We ran ωB97M-V//r2SCAN+rVV10 on a neutral C atom on Si's site in Si(001) surface with a 2×1 surface unit cell and Cl termination (2.36 nm² cell) (remark: r2SCAN+rVV10 missed its lab check) and found that its E_seg(9→6), negative = favourable is -0.03 eV.
We ran r2SCAN+rVV10 on a neutral Sn atom on Si's site in clean Si(001)-(2×1) (2.36 nm² cell) (remark: this method missed its lab check) and found that its E_seg(9→6), negative = favourable is -0.02 eV.